Computed values

crystal, case, functional, remark, binding energy E_b of the carbon 1s level with respect to the vacuum level of the surface without adsorbates (calibrated to one measured line) [eV]
hydroxylated anatase TiO2 (001) facet with 4.7 singly coordinated OH groups per nm², "C atom (in C4H8O; bonded to H, O and C, and to O of the surface) of reacted butanal (turned into C4H9O2 (with OH from the slab, on Ti)), coverage 0.78 × 10¹⁴ cm⁻²", PBEsol ΔSCF on r2SCAN+rVV10 geometries, the real surface's full reconstruction is left out; other products may be lower, 293.20